First-principles data

With r²SCAN+rVV10, we obtain for Sr$_{4}$Nb$_{3}$O$_{9}$ (Immm, orthorhombic) (remark: the magnetic order is undecided) a maximum atomic magnetic moment μ$_{max}$ of 0.44 μB, a magnetisation μ$_{0M}$ of 0.00 T, an absolute spin polarisation at the Fermi level of 0.0 % and a lowest energy among non-FM spin configurations, referenced to FM of 0.0 meV per magnetic atom. With r²SCANh, we obtain for Na$_{2}$RuONCl$_{5}$ (Pmn2$_{1}$, orthorhombic) an atomic volume of 22.4 Å^3/atom. With a calculation of effective masses (r²SCAN on HSE06's structure, without spin-orbit coupling), we obtain for Th$_{2}$Sn$_{2}$N$_{2}$S$_{3}$ (R-3m, rhombohedral) an average effective mass of holes of 0.38 mₑ, an electron density-of-states effective mass of 2.05 mₑ, an effective electron mass m$_{n}$* in the direction of lowest mass of 0.68 mₑ, a m*$_{e}$ along the heaviest axis of 2.08 mₑ, an energy of the next band above the CBM at the same k-point, relative to the CBM of 0.69 eV and a m*$_{DOS}$ of holes (r2SCAN) of 0.36 mₑ. With r²SCAN+rVV10, we obtain for Pb$_{2}$PoSe (R-3m, rhombohedral) a formation energy per atom of -0.48 eV/atom. With r²SCAN+rVV10, we obtain for Y$_{3}$CdN (Pm-3m, cubic) a D$_{calc}$ of 5.88 g/cm3, a cohesive energy of 4.86 eV/atom and a DOS at the Fermi level of 0.359 per eV per atom. With PBEsol with the coupling to phonons, we obtain for MgHfBi (I4/mmm, tetragonal) a Sommerfeld constant γ of 2.60 mJ/(mol K²). With DFT-HSE06, we obtain for RbInSi$_{2}$S$_{6}$ (I4/mcm, tetragonal) a theoretical minimum direct energy gap of 4.07 eV. With r²SCAN, from the optical spectrum, we obtain for Rh$_{3}$Se$_{8}$ (R-3, rhombohedral) a plasma frequency of the Drude term of 2.36 eV. Calculations on BiScF6 (R-3) with DFT-r2SCAN yield a formation energy per atom of -3.37 eV/atom. With DFT-r2SCAN, we obtain for ZrSn2 (Fddd) an atomic volume of 22.8 Å^3/atom. With r²SCAN+rVV10, we obtain for LiSn$_{2}$Se$_{3}$ (P-3m1, trigonal) a net magnetic moment μ of 0.00 μ_B/atom. With DFT-r2SCAN, we obtain for Sc2HfNi2Ge3 (Cmcm) an rms Fermi velocity of 2.85 10⁵ m/s. Calculations on CsAlS$_{2}$ (C2/c, monoclinic) with DFT-r2SCAN yield an electronic part of the relative permittivity at the r²SCAN level of 3.25. With r²SCAN+rVV10, we obtain for ThSiI (P-3m1, trigonal) a net magnetic moment μ of 0.00 μ_B/atom. Calculations on KYSe$_{2}$ (R-3m, rhombohedral) with r²SCAN+rVV10 yield a net magnetic moment μ of 0.00 μ_B/atom. With DFT-r2SCAN, we obtain for HfTaB3 (Cmcm) an atomic volume of 10.4 Å^3/atom.